DFT results

| compound | symmetry | theory | average distance from Zr to its 12 nearest neighbors [Å] |
|---|---|---|---|
| Zr$_{4}$Zn$_{2}$In$_{5}$ | #10 | DFT (r2SCAN) | 3.088 |